Computed values

Within r2SCAN+rVV10, KAgPuS3 in Cmcm is found to have a per-atom electron population of the occupied K(3p) states of 6.0, a normalized first moment of the occupied K 3p projected density of states about the VBM of -13.52 eV, a per-atom electron population of the occupied Ag(4d) states of 9.7, a normalized first moment of the occupied Ag 4d projected density of states about the VBM of -4.07 eV, a per-atom electron population of the occupied Pu(6d) states of 2.5 and a per-atom electron population of the occupied Pu(5f) states of 5.1.
ScHfFeCu in P4mm, No. 99 was studied in DFT (r2SCAN), where its per-atom electron population of the occupied Sc(3d) states equals 1.9, its band center ε_3d − EF of occupied Sc states equals -1.74 eV, its per-atom electron population of the occupied Hf(5d) states equals 3.2, its band center ε_5d − EF of occupied Hf states equals -2.32 eV, its per-atom electron population of the occupied Fe(3d) states equals 7.0 and its band center ε_3d − EF of occupied Fe states equals -1.55 eV.
Within DFT (r2SCAN), Ir₂Pt in Immm, No. 71 is found to have a per-atom electron population of the occupied Ir(5d) states of 7.8, a band center ε_5d − EF of occupied Ir states of -3.78 eV, a per-atom electron population of the occupied Pt(5d) states of 8.8 and a band center ε_5d − EF of occupied Pt states of -4.30 eV.
Within DFT (r2SCAN), Sc₄Pt₂CuZn in R3̄m, No. 166 is found to have a per-atom electron population of the occupied Zn(3d) states of 9.9 and a band center ε_3d − EF of occupied Zn states of -7.48 eV.
Within DFT (r2SCAN), Ca₂Pd₅In in I4/mmm, No. 139 is found to have a per-atom electron population of the occupied Pd(4d) states of 9.5, a band center ε_4d − EF of occupied Pd states of -2.64 eV, a per-atom electron population of the occupied In(5s) states of 1.2, a band center ε_5s − EF of occupied In states of -6.18 eV, a per-atom electron population of the occupied In(5p) states of 2.5 and a band center ε_5p − EF of occupied In states of -2.61 eV.
YZrZn₃ in Cmcm, No. 63 was studied in DFT (r2SCAN), where its per-atom electron population of the occupied Y(4d) states equals 2.7, its band center ε_4d − EF of occupied Y states equals -1.93 eV, its per-atom electron population of the occupied Zr(4d) states equals 3.3, its band center ε_4d − EF of occupied Zr states equals -1.34 eV, its per-atom electron population of the occupied Zn(3d) states equals 9.9 and its band center ε_3d − EF of occupied Zn states equals -7.22 eV.
Within r2SCAN+U, hexagonal perovskite Ba₈CoNb₆O₂₄ is found to have a per-atom electron population of the occupied O(2p) states of 5.0 and a normalized first moment of the occupied O 2p projected density of states about the VBM of -2.35 eV.
BaNiNp2S4 in Cmcm was studied in DFT (r2SCAN), where its per-atom electron population of the occupied Ba(5p) states equals 6.0, its band center ε_5p − EF of occupied Ba states equals -13.96 eV, its per-atom electron population of the occupied Ni(3d) states equals 8.9, its band center ε_3d − EF of occupied Ni states equals -1.41 eV, its per-atom electron population of the occupied Np(6d) states equals 2.2 and its per-atom electron population of the occupied Np(5f) states equals 4.2.
Within r2SCAN+rVV10, Tl2InBr3 in R-3c is found to have a per-atom electron population of the occupied Br(4p) states of 5.3 and a normalized first moment of the occupied Br 4p projected density of states about the VBM of -2.99 eV.
Within DFT (r2SCAN), Sr₃Zn₂In in P4/mmm, No. 123 is found to have a per-atom electron population of the occupied Zn(3d) states of 10, a band center ε_3d − EF of occupied Zn states of -7.19 eV, a per-atom electron population of the occupied In(5s) states of 1.7, a band center ε_5s − EF of occupied In states of -5.08 eV, a per-atom electron population of the occupied In(5p) states of 2.9 and a band center ε_5p − EF of occupied In states of -1.12 eV.
Within DFT (r2SCAN), TiNiPtGa in I-4m2 is found to have a per-atom electron population of the occupied Ti(3d) states of 2.9, a band center ε_3d − EF of occupied Ti states of -2.56 eV, a per-atom electron population of the occupied Ni(3d) states of 8.8, a band center ε_3d − EF of occupied Ni states of -2.33 eV, a per-atom electron population of the occupied Pt(5d) states of 8.9 and a band center ε_5d − EF of occupied Pt states of -4.48 eV.
YCu₂S₃ in C2/m, No. 12 was studied in DFT (r2SCAN), where its per-atom electron population of the occupied Y(4d) states equals 1.8, its per-atom electron population of the occupied Cu(3d) states equals 9.6, its band center ε_3d − EF of occupied Cu states equals -2.35 eV, its per-atom electron population of the occupied S(3p) states equals 4.8 and its band center ε_3p − EF of occupied S states equals -3.27 eV.